DFT results

Q: What does r2SCAN+D3(BJ) give for AlScTe$_{3}$ in P3m1, #156?
A: The reciprocal of the direction-averaged inverse hole effective mass is 0.525 m_0.

Q: What does DFT-PBE give for NbTaY$_{2}$O$_{8}$ in C2, #5 (biaxially strained by +2% in the (001) plane)?
A: The reciprocal of the direction-averaged inverse hole effective mass is 1.863 m_0.

Task: estimate the PBE+D3 result for RbCsH$_{2}$ in R$\bar{3}$m, #166 (remark: doubtful).
Answer: reciprocal of the direction-averaged inverse hole effective mass 0.785 m_0

As measured, ZnS (phase not stated) has a hole mass of 0.57 m_e (average weighted mass).
Task: estimate the DFT-PBEsol result for 10H-ZnS.
Answer: reciprocal of the direction-averaged inverse hole effective mass 0.384 m_0

Q: What does DFT-PBE give for Mg3ZnSi2O8 in R-3m (+2.4% biaxial strain in the (0001) plane, other dimensions held) (remark: doubtful)?
A: The reciprocal of the direction-averaged inverse hole effective mass is 1.473 m_0.

Q: What does rev-vdW-DF2 give for SiBr4 in P21/c (+0.5% biaxial strain in the (100) plane)?
A: The reciprocal of the direction-averaged inverse hole effective mass is 2.463 m_0, the E$_{strained}$ − E$_{unstrained}$ is -0.084 meV atom⁻¹ and the direction-averaged in-plane stress σ$_{ip}$ (positive for tension) is 0.083 GPa.

Task: estimate the PBE+D3(BJ) result for alpha-MgSO$_{4}$ (+1.8% shear deformation between [010] and [100]) (remark: doubtful).
Answer: reciprocal of the direction-averaged inverse hole effective mass 1.894 m_0

Q: What does PW91 give for B1 MgO (uniaxial strain ε = +1.5% along [110])?
A: The reciprocal of the direction-averaged inverse hole effective mass is 0.850 m_0, the E$_{strained}$ − E$_{unstrained}$ is 2.005 meV atom⁻¹ and the σ (uniaxial, tension positive) is 4.299 GPa.

Task: estimate the DFT-PBE result for Ga$_{2}$CS in R3m, #160.
Answer: reciprocal of the direction-averaged inverse hole effective mass 0.300 m_0

Q: What does DFT-PBE give for CdZn3Se3Te in Pmm2 (+5.4% shear strain between [010] and [100])?
A: The reciprocal of the direction-averaged inverse hole effective mass is 0.171 m_0, the E$_{strained}$ − E$_{unstrained}$ is 3.417 meV atom⁻¹ and the shearing stress is 0.760 GPa.

Task: estimate the DFT-PBEsol result for GaNbC2 in P63mc (remark: doubtful: the gap is so narrow that the bands may be inverted).
Answer: reciprocal of the direction-averaged inverse hole effective mass 0.766 m_0

Task: estimate the PBE+D4 result for Sb$_{4}$AlGaN$_{6}$ in Cm, #8.
Answer: reciprocal of the direction-averaged inverse hole effective mass 1.855 m_0

Q: What does revPBE give for CsRb3Se6 in Cm?
A: The reciprocal of the direction-averaged inverse hole effective mass is 1.627 m_0.

Task: estimate the AM05 result for GaInN$_{2}$ in P3m1, #156 (biaxially strained by -3% in the (11$\bar{2}$0) plane).
Answer: reciprocal of the direction-averaged inverse hole effective mass 0.185 m_0, E$_{strained}$ − E$_{unstrained}$ 20.41 meV atom⁻¹ and direction-averaged in-plane stress σ$_{ip}$ (positive for tension) -7.925 GPa

Task: estimate the vdW-DF-C09 result for Sn$_{2}$GeSiO$_{8}$ in Pmmm, #47 (uniaxial strain ε = -1.6% along [100]).
Answer: reciprocal of the direction-averaged inverse hole effective mass 1.630 m_0

Task: estimate the DFT-PBEsol result for In2NiF4 in I4/mmm (remark: not the ground state).
Answer: reciprocal of the direction-averaged inverse hole effective mass 2.028 m_0 and largest single-site spin moment (m$_{max}$) 1.636 μB

Task: estimate the DFT (LDA) result for MgCdSSe in P3m1, #156.
Answer: reciprocal of the direction-averaged inverse hole effective mass 0.374 m_0

Task: estimate the DFT-r2SCAN result for Cs2PbSnBr6 in Fm-3m (+1.6% uniaxial strain along [001]).
Answer: reciprocal of the direction-averaged inverse hole effective mass 0.125 m_0, E$_{strained}$ − E$_{unstrained}$ 1.349 meV atom⁻¹ and σ (uniaxial, tension positive) 0.702 GPa

Task: estimate the DFT-PBEsol result for CaAl2ZrO6 in R32.
Answer: reciprocal of the direction-averaged inverse hole effective mass 0.974 m_0

Q: What does DFT-PBEsol give for MgF2 in Pa-3 (at 20 GPa) (remark: doubtful)?
A: The reciprocal of the direction-averaged inverse hole effective mass is 2.579 m_0.

Task: estimate the DFT-PBE result for ScGaInN$_{3}$ in I4mm, #107 (remark: doubtful: the gap is so narrow that the bands may be inverted).
Answer: reciprocal of the direction-averaged inverse hole effective mass 0.638 m_0

Q: What does DFT-PBEsol give for Mg2HfSiO6 in R3 (remark: doubtful)?
A: The reciprocal of the direction-averaged inverse hole effective mass is 2.749 m_0.

Q: What does PBEsol+D3 give for Al2CS in P3m1 (-2.4% biaxial strain in the (11-20) plane, other dimensions held) (remark: doubtful)?
A: The reciprocal of the direction-averaged inverse hole effective mass is 0.544 m_0.

Task: estimate the vdW-DF-C09 result for Al$_{4}$As$_{3}$Sb in Amm2, #38.
Answer: reciprocal of the direction-averaged inverse hole effective mass 0.228 m_0

Task: estimate the DFT-PBE result for GeSiN2O in Cm (remark: doubtful).
Answer: reciprocal of the direction-averaged inverse hole effective mass 2.829 m_0

Task: estimate the DFT-r2SCAN result for Ba$_{2}$OBr$_{2}$ in Cmmm, #65 (remark: doubtful).
Answer: reciprocal of the direction-averaged inverse hole effective mass 2.181 m_0

Q: What does DFT (LDA) give for GaAl$_{2}$As$_{3}$ in I$\bar{4}$m2, #119 (biaxially strained by +1% in the (110) plane)?
A: The reciprocal of the direction-averaged inverse hole effective mass is 0.171 m_0, the E$_{strained}$ − E$_{unstrained}$ is 1.559 meV atom⁻¹ and the direction-averaged in-plane stress σ$_{ip}$ (positive for tension) is 1.107 GPa.

Q: What does DFT-PBEsol give for Hf$_{2}$PbCaO$_{6}$ in Pmm2, #25 (remark: doubtful)?
A: The reciprocal of the direction-averaged inverse hole effective mass is 2.164 m_0.

Q: What does DFT-r2SCAN give for In$_{2}$SrBaO$_{5}$ in Cc, #9 (uniaxial strain ε = +0.5% along [100]) (remark: doubtful)?
A: The reciprocal of the direction-averaged inverse hole effective mass is 0.721 m_0.

Q: What does DFT-PBE give for AlGaPbTe$_{4}$ in I222, #23 (remark: doubtful)?
A: The reciprocal of the direction-averaged inverse hole effective mass is 0.331 m_0.

Task: estimate the TPSS result for Zn$_{5}$Mg$_{3}$SSe$_{7}$ in Pm, #6.
Answer: reciprocal of the direction-averaged inverse hole effective mass 0.374 m_0

Task: estimate the DFT (LDA) result for an ultrathin sheet of MoTe$_{2}$ (uniaxially strained in-plane by +1.6%, normal to a shortest lattice vector).
Answer: reciprocal of the direction-averaged inverse hole effective mass 0.637 m_0, E$_{strained}$ − E$_{unstrained}$ 2.444 meV atom⁻¹ and σ$_{2D}$ (uniaxial, tensile positive) 1.360 N/m